Simulation summary

Crystal & Space group & Case & Method & Remark & Result \\
\hline
strontium orthostannate & Fddd & - & MACE-MPA-0 (machine-learned potential) & - & polycrystalline shear modulus in the Voigt-Reuss-Hill approximation 28.27 GPa; VRH Young's modulus 74.80 GPa; ν (Hill average) 0.323; aggregate compressional wave velocity V$_P$ 4.803 km/s; polycrystalline shear wave velocity 2.456 km/s; elastic Debye temperature θ$_D$ 311.9 K \\
CoPd$_2$(100) surface & C2/m & 9.7 Å thick film & HSE06 & - & density of states N(E) averaged over approximately E$_F$ ± 0.2 eV 0.290 states/eV per atom; degree of spin polarisation around E$_F$ -22.17 %; largest local magnetic moment (spin contribution) 2.500 μ_B \\
Ti$_4$C$_3$As & P6$_3$/mmc & - & HLE17 & - & density of states N(E) averaged over approximately E$_F$ ± 0.4 eV 0.392 states/eV per atom \\
Sb$_6$Se$_4$Te$_5$ & P$\bar{1}$ & neutral Se vacancy defect (6-fold site), 30-atom host supercell, chemical potentials taken from the elemental phases & LDA & doubtful: it includes the strain energy of another functional's geometry & formation energy 2.1 eV \\
SrCoAsO$_6$(11$\bar{2}$0) surface & P312 & 7.3 Å thick film & PBEsol+U & - & largest local magnetic moment (spin contribution) 1.314 μ_B \\
Ba$_3$Ru$_2$ZnO$_9$ & P$\bar{3}$m1 & neutral Ru vacancy defect, 30-atom supercell & r²SCAN-L & - & density of states N(E) averaged over approximately E$_F$ ± 0.4 eV 0.677 states/eV per atom \\
Rb2AgCl7 & C2/m & (100) surface, 10.0 Å film & r2SCAN & - & surface formation energy 0.2 J/m^2 \\
Zr2Fe2Cu & C2/c & - & r2SCAN & - & formation energy per atom 0.1 eV/atom \\
Mg$_2$OS & Pmmn & neutral native S interstitial, 32-atom host supercell, chemical potentials taken from the elemental phases & LAK & doubtful: it includes the strain energy of another functional's geometry & formation energy 2.7 eV \\
ordered In$_{0.25}$Ga$_{0.5}$Al$_{0.25}$Se & P3m1 & Al-site Pb (next to 1 In and 3 Se), 1/6 substitution & r²SCAN+D3(BJ) & doubtful & net spin magnetic moment per cell 0.125 μ_B; largest local magnetic moment (spin contribution) 0.017 μ_B \\
Ag$_2$CuPS$_4$ & I$\bar{4}$ & - & PBEsol & without LO-TO splitting & top zone-centre optical mode 467 cm-1 \\
Hf$_2$TaS$_4$Se$_2$ & P3m1 & neutral Se-on-Ta antisite defect, 36-atom supercell & r²SCAN+rVV10 & - & density of states N(E) averaged over approximately E$_F$ ± 0.4 eV 0.224 states/eV per atom \\
Ag$_3$Hg$_2$In$_3$Te$_6$Se$_2$ & P1 & - & r²SCAN+D4 & - & E$_{mix}$ (ref. Ag$_3$Hg$_2$In$_3$Te$_8$ and Ag$_3$Hg$_2$In$_3$Se$_8$, both P$\bar{4}$) 8.382 meV atom⁻¹ \\
La$_5$PdCu$_2$ & Fmmm & Pd-site Zn, 1/4 substitution & PBEsol & - & density of states N(E) averaged over approximately E$_F$ ± 0.4 eV 1.263 states/eV per atom \\
Y4ZnGa3 & Imm2 & (100) surface, 9.9 Å film & r²SCAN+rVV10 & - & workfunction 3.3 eV \\
ordered Hg$_{0.25}$Mg$_{0.625}$Cd$_{0.125}$Te & Pm & - & HLE16 & - & reciprocal of the direction-averaged inverse hole effective mass 0.364 m_e \\